Simulation summary

We ran rev-vdW-DF2 on the band of the Ge-H stretch of GeH bonded to Ge and two Si (one mode per cell) at the reacting site after the step SiH2Cl2(g) → SiHCl2* + H* (at two bonded surface atoms (bare Ge and bare Ge)) on (110)-oriented silicon with hydrogen surface termination outside the reaction site (1.3 nm² cell) (remark: not checked against measurements; the product may have lower forms) and found that its per-cell infrared absorption intensity for light polarized normal to the surface is 8.9 km/mol.
When the band of the rock of CH3 bonded to N (mixed with the rock of CH3 bonded to C; the higher in wavenumber of 2 such; 2 modes per cell) at the reacting site after the step N-H* + Hf(NEtMe)4 → N-Hf(NEtMe)3* + HNEtMe on α-cristobalite SiO2(101) surface with 4.9 NH2/nm² (1.6 nm² cell) is calculated with DFT-PBEsol (remark: not checked against measurements; one of several forms of this termination; the product may have lower forms; rough, from few k-points), the in-plane infrared intensity Ix + Iy per cell is 150 km/mol.
When the band of the antisymmetric C-H stretch of CH3 bonded to C (6 modes per cell) at the reacting site after the step Ge-H* + Hf(NEtMe)4 → Ge-Hf(NEtMe)3* + HNEtMe on H-passivated Ge(100)-2×1 surface made up of H–Ge–Ge–H dimers (1.3 nm² cell) is calculated with rev-vdW-DF2 (remark: not checked against measurements; the product may have lower forms), the per-cell infrared absorption intensity for light polarized normal to the surface is 26 km/mol.
When the band of the symmetric N-H stretch of hydrogen-bonded NH2 bonded to Si (one mode per cell) at the reacting site after the step Mo(CO)6 → Mo(CO)5* + CO on β-Si3N4(0001) with 6.0 NH2/nm² and 6.0 NH/nm² (1.5 nm² cell) is calculated with r2SCAN+rVV10 (remark: not checked against measurements; the product may have lower forms), the per-cell infrared absorption intensity for light polarized normal to the surface is 2.1 km/mol.
When the band of the Hf-Cl stretch of Cl bonded to Hf (one mode per cell) at the reacting site after the step O-H* + O-HfCl3* → (O)2HfCl2* + HCl (earlier: HfCl4 binds at O-H and loses Cl as HCl) on hydroxylated α-Al2O3(0001), with 15.3 bridging OH per nm² (1.4 nm² cell) is calculated with DFT-PBEsol (remark: not checked against measurements; the product may have lower forms; less sure, as it couples to atoms that were held), the per-cell infrared absorption intensity for light polarized normal to the surface is 3.2 km/mol.
When the band of the Mo-O stretch of O bonded to Hf and Mo (the lower in wavenumber of 2 such; one mode per cell) at the reacting site after the step MoO2Cl2 → MoO2Cl* + Cl* on HfO2(-111) (monoclinic, clean surface) (1.3 nm² cell) is calculated with rev-vdW-DF2 (remark: not checked against measurements; the product may have lower forms), the per-cell infrared absorption intensity for light polarized normal to the surface is 19 km/mol.